trigonal S4Se2Sn2Zr [P3m1, #156], +3% uniaxial strain along [11-20], other dimensions held
functional: r2SCAN+D3(BJ)
energy relative to the unstrained structure: 8.037 meV per atom
axial stress under uniaxial loading (tensile positive): 3.466 GPa

tetragonal ordered Ge0.5Si0.5C [P-4m2, #115], +2.4% biaxial strain in the (001) plane, other dimensions held
functional: PBEsol+D3(BJ)
energy relative to the unstrained structure: 18.82 meV per atom
mean in-plane stress σ∥ (positive = tensile): 10.96 GPa

TiNBr [R-3m], -3% uniaxial strain along [11-20], other dimensions held
functional: r2SCAN+D3(BJ)
energy relative to the unstrained structure: 8.523 meV per atom
axial stress under uniaxial loading (tensile positive): -5.898 GPa

A15 IrMo3, +1% uniaxial strain along [111]
functional: PET-OMat-S (machine-learned potential)
energy relative to the unstrained structure: 0.916 meV per atom
axial stress under uniaxial loading (tensile positive): 1.845 GPa

cubic barium fluorosilicate [Fm-3m, #225], +1.5% biaxial strain in the (001) plane
functional: DFT-r2SCAN
energy relative to the unstrained structure: 3.342 meV per atom
mean in-plane stress σ∥ (positive = tensile): 1.720 GPa

tetragonal ordered Mg0.5Zn0.5O [P4/mmm, #123], -0.5% uniaxial strain along [110]
functional: PET-OMAD-S (machine-learned potential)
energy relative to the unstrained structure: 0.146 meV per atom
axial stress under uniaxial loading (tensile positive): -0.990 GPa

Ca2Y2AgAuTe6 [Amm2], +1% biaxial strain in the (001) plane
functional: PET-OMat-S+D3(BJ) (machine-learned potential)
energy relative to the unstrained structure: 1.285 meV per atom
mean in-plane stress σ∥ (positive = tensile): 0.715 GPa

CaSbO2Cl [P21/m], +1% biaxial strain in the (001) plane
functional: PET-MAD-S 1.6 (machine-learned potential)
energy relative to the unstrained structure: 1.033 meV per atom
mean in-plane stress σ∥ (positive = tensile): 0.857 GPa

monoclinic Be2F5Rb [C2, #5], +4.5% shear strain between [001] and [010]
functional: DFT-r2SCAN
energy relative to the unstrained structure: 1.556 meV per atom
shear stress τ: 0.792 GPa

tetragonal CuPtW [P4/nmm, #129], -2% biaxial strain in the (110) plane
functional: MACE-MPA-0 (machine-learned potential)
energy relative to the unstrained structure: 9.158 meV per atom
mean in-plane stress σ∥ (positive = tensile): -5.101 GPa

fluorite-type PtAl2 [Fm-3m], -2.4% uniaxial strain along [001]
functional: PET-OMAD-S (machine-learned potential)
energy relative to the unstrained structure: 3.260 meV per atom
axial stress under uniaxial loading (tensile positive): -2.574 GPa

cubic Co2SnZn [Fm-3m, #225], +0.8% biaxial strain in the (110) plane
functional: DFT-HSE06
remark: doubtful
energy relative to the unstrained structure: 0.971 meV per atom
mean in-plane stress σ∥ (positive = tensile): 1.202 GPa

monoclinic Cd5MgS6 [Cm, #8], -3.6% biaxial strain in the (010) plane
functional: DFT-PBEsol
energy relative to the unstrained structure: 16.93 meV per atom
mean in-plane stress σ∥ (positive = tensile): -3.023 GPa

tetragonal As2LuO8Sc [I-4m2, #119], +1.5% shear strain between [001] and [100]
functional: DFT-r2SCAN
energy relative to the unstrained structure: 0.673 meV per atom
shear stress τ: 1.191 GPa

rhombohedral magnesium cyanamide [R-3m, #166], +3% uniaxial strain along [0001], other dimensions held
functional: DFT-PBEsol
energy relative to the unstrained structure: 11.13 meV per atom
axial stress under uniaxial loading (tensile positive): 11.07 GPa

half-Heusler PdSbY, -2.4% biaxial strain in the (001) plane
functional: r2SCAN+SOC
energy relative to the unstrained structure: 14.71 meV per atom
mean in-plane stress σ∥ (positive = tensile): -4.237 GPa

orthorhombic BaBr5SbSr3 [Imm2, #44], -2.4% biaxial strain in the (010) plane
functional: DFT-r2SCAN
energy relative to the unstrained structure: 7.474 meV per atom
mean in-plane stress σ∥ (positive = tensile): -1.362 GPa

Si5CGe4 [I-4m2], +2.4% shear strain between [110] and [001]
functional: HSE03
energy relative to the unstrained structure: 2.786 meV per atom
shear stress τ: 1.980 GPa

trigonal Hg5MgSe4Te2 [P3m1, #156], +2% biaxial strain in the (0001) plane, other dimensions held
functional: DFT-PBEsol
energy relative to the unstrained structure: 7.685 meV per atom
mean in-plane stress σ∥ (positive = tensile): 1.947 GPa

tetragonal digallium pentatelluride [I4/m, #87], +3.6% shear strain between [001] and [110]
functional: PET-MAD-S 1.6 (machine-learned potential)
energy relative to the unstrained structure: 2.041 meV per atom
shear stress τ: 0.554 GPa

rhombohedral Se2Te [R-3m, #166], +3% biaxial strain in the (0001) plane, other dimensions held
functional: rev-vdW-DF2
energy relative to the unstrained structure: 13.74 meV per atom
mean in-plane stress σ∥ (positive = tensile): 2.502 GPa

orthorhombic ordered In0.5Al0.5P0.5Sb0.5 [Pmm2, #25], -3% biaxial strain in the (001) plane, other dimensions held
functional: DFT-r2SCAN
energy relative to the unstrained structure: 23.06 meV per atom
mean in-plane stress σ∥ (positive = tensile): -4.805 GPa

MoSi2-type AlAu2, +2% biaxial strain in the (110) plane
functional: DFT-PBEsol
remark: doubtful
energy relative to the unstrained structure: 7.018 meV per atom

trigonal AsB6P2Sb3 [P3m1, #156], -2.4% biaxial strain in the (10-10) plane, other dimensions held
functional: PET-MAD-S 1.6 (machine-learned potential)
energy relative to the unstrained structure: 19.89 meV per atom
mean in-plane stress σ∥ (positive = tensile): -9.312 GPa

anticotunnite lithia, +1% uniaxial strain along [010], other dimensions held
functional: DFT-PBEsol
energy relative to the unstrained structure: 0.373 meV per atom
axial stress under uniaxial loading (tensile positive): 1.556 GPa

trigonal ordered Ba0.5Sr0.5AgP [P-3m1, #164], -3.6% biaxial strain in the (0001) plane
functional: DFT-r2SCAN
energy relative to the unstrained structure: 33.11 meV per atom
mean in-plane stress σ∥ (positive = tensile): -6.176 GPa

Zn4SSeTe2 [Cm], +3% uniaxial strain along [010], other dimensions held
functional: PET-OMat-S (machine-learned potential)
energy relative to the unstrained structure: 5.854 meV per atom
axial stress under uniaxial loading (tensile positive): 2.363 GPa

trigonal AlCNSi [P3m1, #156], -1.6% uniaxial strain along [11-20]
functional: AM05
energy relative to the unstrained structure: 3.462 meV per atom
axial stress under uniaxial loading (tensile positive): -6.591 GPa

CuNbO3 [C2/m], +1% biaxial strain in the (001) plane
functional: DFT-r2SCAN
energy relative to the unstrained structure: 0.860 meV per atom
mean in-plane stress σ∥ (positive = tensile): 0.993 GPa

2H-tungsten diselenide [P63/mmc, #194], +3% shear strain between [11-20] and [0001]
functional: GFN1-xTB (tight binding)
energy relative to the unstrained structure: 0.873 meV per atom
shear stress τ: 0.474 GPa

tetragonal Mo4W5 [I4/mmm, #139], -3% biaxial strain in the (100) plane, other dimensions held
functional: PET-OMAD-S (machine-learned potential)
energy relative to the unstrained structure: 59.91 meV per atom
mean in-plane stress σ∥ (positive = tensile): -22.11 GPa

rhombohedral ordered ZnS0.4Se0.2Te0.4 [R3m, #160], +1.5% uniaxial strain along [1-100], other dimensions held
functional: Stillinger-Weber (force field)
energy relative to the unstrained structure: 2.756 meV per atom
axial stress under uniaxial loading (tensile positive): 2.378 GPa